Within r²SCAN+rVV10//rev-vdW-DF2, HCO adsorbed on Ir(111) precovered with 7.8 O per nm² (1.03 nm² cell) (remark: the same calculation in rev-vdW-DF2 missed its lab check on clean surfaces) is found to have a formation energy (against CH4(g), H2O(g) and H2(g)) of 2.05 eV and a change in adsorption energy from the clean surface (positive if weaker) of 0.86 eV.

Within r2SCAN, the self-trapped-hole peroxide state (q = +2) in a-In-Ga-Zn-O with In:Ga:Zn = 4:2:3 (averaged over sites at the valence band maximum, Fermi level at the CBM, relative to the defect-free film) (remark: a learned potential made the glass; not checked against measurements, and a related check on crystals missed) is found to have a formation energy (charge +2) of 2.51 eV.

Ta(CH$_{3}$O)$_{3}$(NH)* on the N-terminated ε-TaN(10-11) surface was studied in rev-vdW-DF2 (remark: this method missed its lab check), where its formation energy (against Ta(s), CH4(g), H2O(g), NH3(g) and H2(g)) equals -3.49 eV.

Within r²SCAN+rVV10//rev-vdW-DF2, AlH2Cp adsorbed on Al-terminated Al3Ti(110) (remark: the same calculation in rev-vdW-DF2 missed its lab check) is found to have a formation energy (against AlH2Cp(g)) of -2.45 eV and a formation energy (against Al(s), CH4(g) and H2(g)) of 4.96 eV.

Within RPBE//rev-vdW-DF2, SiH$_{3}$ on the Si-terminated (111) surface of CoSi$_{2}$ (remark: the same calculation in rev-vdW-DF2 missed its lab check) is found to have a formation energy (against SiH4(g) and H2(g)) of -0.46 eV.

Within HSE06, a water molecule taken up intact or as two OH groups by a loosely packed amorphous InGaZnO$_{4}$ network of density 5.53 g/cm³ (at a site beside a void where it rests at charge 0 as two hydroxyls, with O bonded to Zn at 1.92 Å, In at 2.13 Å, and O bonded to Zn at 1.89 Å, Zn at 1.93 Å, Fermi level at the conduction band minimum, against water vapour) (remark: a learned potential made the glass; not checked against measurements, and a related check on crystals missed; without dispersion; one site in one model) is found to have a formation energy (charge 0) of -0.82 eV.

interstitial F in amorphous In-Ga-Zn oxide (In:Ga:Zn = 2:2:1) (at a site where it rests at charge -1 as a fluoride ion, with F bonded to Zn at 1.99 Å, In at 2.20 Å, In at 2.41 Å, Fermi level at the conduction band minimum, against ½F2) was studied in DD-PBE0 (remark: a learned potential made the glass; not checked against measurements; one site in one model), where its formation energy (charge -1) equals -3.26 eV.

the N dopant at the O site of amorphous In-Ga-O with cation ratio In:Ga = 2:1 (at an O site originally bonded to Ga at 1.85 Å, In at 2.17 Å, In at 2.18 Å, Ga at 2.23 Å, Fermi level at the conduction band minimum, against ½N2 and ½O2) was studied in r2SCAN (remark: a learned potential made the glass; not checked against measurements, and a related check on crystals missed; one site in one model), where its formation energy (charge +1) equals 5.12 eV and its formation energy (charge -1) equals 4.16 eV.

Hf(HN(CH3)2)(N(CH3)2)2(NH2) adsorbed on Hf/N-terminated HfN(100) was studied in optB88-vdW//rev-vdW-DF2 (remark: the same calculation in rev-vdW-DF2 missed its lab check; the program warned about an electronic state), where its formation energy (against Hf(s), CH4(g), NH3(g) and H2(g)) equals 0.02 eV.

SiClOC(CH3)(CHC(CH3)(O)) adsorbed on Ru/Si-terminated CsCl-type RuSi(110) was studied in optB88-vdW//rev-vdW-DF2 (remark: the same calculation in rev-vdW-DF2 missed its lab check), where its formation energy (against CH4(g), H2O(g), SiH4(g), HCl(g) and H2(g)) equals 2.28 eV.

Al(CH3CH(CH2)CH3)Cp adsorbed on Al/Rh-terminated RhAl(110) was studied in rev-vdW-DF2 (remark: this method missed its lab check), where its formation energy (against Al(s), CH4(g) and H2(g)) equals 5.76 eV.

the F_O defect in a-In-Ga-Zn-O with a cation ratio of In:Ga:Zn = 5:1:3 (O site, original bond lengths Zn–O 1.99 Å, In–O 2.08 Å, Zn–O 2.12 Å, In–O 2.19 Å, E$_{F}$ at the CBM, referenced to ½F$_{2}$ and ½O$_{2}$) was studied in DD-PBE0 (remark: a learned potential made the glass; not checked against measurements; one site in one model; may include the glass's own relaxation), where its formation energy (charge +1) equals -0.72 eV and its formation energy (charge -1) equals 0.28 eV.

chlorine interstitial (Cl_i) in amorphous In-Zn oxide with In:Zn = 5:1 (E$_{F}$ = E$_{CBM}$, with respect to ½Cl$_{2}$, site geometry at charge -1: chloride ion, d(Cl–In) = 2.64 and 2.92 Å) was studied in DD-PBE0 (remark: a learned potential made the glass; not checked against measurements; one site in one model), where its formation energy (charge -1) equals -0.07 eV.

interstitial H in a non-crystalline In-Ga-Zn mixed oxide (In:Ga:Zn = 1:2:1 by moles of metal) (5-site average, 1 Ga and 1 Zn neighboring the hydroxyl O, E$_{F}$ = E$_{C}$, ½H$_{2}$ reference) was studied in HSE06 (remark: a learned potential made the glass; not checked against measurements), where its formation energy (charge +1) equals -0.36 eV.

Within r2SCAN, interstitial O in amorphous In-Ga-Zn oxide (In:Ga:Zn = 1:3:2) (at a site where it rests at charge 0 as a peroxide ion, with O bonded to Ga at 1.87 Å, Zn at 2.13 Å, In at 2.46 Å, and O bonded to In at 2.18 Å, In at 2.26 Å, Fermi level at the conduction band minimum, against ½O2) (remark: a learned potential made the glass; not checked against measurements, and a related check on crystals missed; a single hole may be bound too weakly; one site in one model) is found to have a formation energy (charge -1) of -0.20 eV.

Within RPBE//rev-vdW-DF2, RhCl(CO)* on the Si-terminated RhSi(011) surface (MnP structure type, axes b < a < c) (remark: the same calculation in rev-vdW-DF2 missed its lab check; some starts fell apart, so it may be short-lived) is found to have a formation energy (against Rh(s), CH4(g), H2O(g), HCl(g) and H2(g)) of 0.81 eV.

Ru(10-15) with adsorbed CH$_{2}$C was studied in RPBE//rev-vdW-DF2 (remark: the same calculation in rev-vdW-DF2 missed its lab check), where its formation energy (against CH4(g) and H2(g)) equals 2.02 eV.

the Rh vacancy on fcc Rh(311) (ideal cut) was studied in RPBE (remark: not checked against measurements), where its formation energy (against the bulk) equals 0.40 eV.

SiHCl2 adsorbed on Si-terminated tetragonal MoSi2(112) precovered with 4.0 N(CH3)2 per nm² (slab area 1.24 × 10⁻¹⁴ cm² per cell) was studied in RPBE//rev-vdW-DF2 (remark: the same calculation in rev-vdW-DF2 missed its lab check on clean surfaces), where its formation energy (against HCl(g), SiH4(g) and H2(g)) equals -0.21 eV.

SiCl on the Si-terminated (110) surface of Mo$_{3}$Si was studied in optB88-vdW//rev-vdW-DF2 (remark: the same calculation in rev-vdW-DF2 missed its lab check), where its formation energy (against SiH4(g), HCl(g) and H2(g)) equals -1.42 eV.

Within r2SCAN, interstitial H near the a-Al$_{2}$O$_{3}$/a-InGaZnO$_{4}$ interface (distance to interface 1 = 4.7 Å, in a-InGaZnO$_{4}$, CN(O) = 1 at q = +1, CN(In) = 1 and CN(Zn) = 1 at q = -1, E$_{F}$ - E$_{VBM}$(a-InGaZnO$_{4}$) = 0, μ referenced to H$_{2}$ molecules) (remark: one site in one model; its depth differs with its charge; not checked against measurements) is found to have a formation energy (charge -1) of 2.46 eV.

Within HSE06, oxygen interstitial (O_i) in amorphous In-Zn oxide with In:Zn = 1:3 (at a site where it rests at charge 0 as a peroxide ion, with O bonded to Zn at 1.99 Å, In at 2.20 Å, In at 2.52 Å, and O bonded to Zn at 1.95 Å, In at 2.14 Å, Fermi level at the conduction band minimum, against ½O2) (remark: a learned potential made the glass; not checked against measurements, and a related check on crystals missed; one site in one model) is found to have a formation energy (charge 0) of 0.87 eV and a formation energy (charge -2) of 0.07 eV.

Al(N(CH$_{3}$)$_{2}$)Cl* on Al/Ni-terminated NiAl(110) was studied in rev-vdW-DF2 (remark: this method missed its lab check), where its formation energy (against Al(s), CH4(g), NH3(g), HCl(g) and H2(g)) equals -1.36 eV.

Ni(CH3N(CH3)CH2C(CH3)O)(dmap) adsorbed on Si-terminated NiSi2(111) (dmap: 1-dimethylamino-2-propoxide) was studied in r²SCAN+rVV10//rev-vdW-DF2 (remark: the same calculation in rev-vdW-DF2 missed its lab check), where its formation energy (against Ni(s), CH4(g), H2O(g), NH3(g) and H2(g)) equals 7.88 eV.